* Nb1 Si1 Zr1 (010) (Pnma), 5.4-Å-thick slab: DFT-r2SCAN work function 3.60 eV
* Ga4 In2 P3 Sb3 (P3m1): DFT-r2SCAN energy of formation -0.25 eV per atom
* As2 Ba2 Mn2 O1 (C2/m), neutral As vacancy defect, cell size N_atoms = 28: r2SCAN+rVV10 (remark: doubtful: the moment doesn't fit the electron count, so bands are partly filled on this k-mesh) net spin moment of the cell 0.523 μB, largest spin moment on one atom 3.924 μB
* Cu2 Hf3 Zn9 (C2/m), neutral O interstitial, cell size N_atoms = 28: DFT-HSE06 density of states within about 0.4 eV of the Fermi level 0.281 states/eV per atom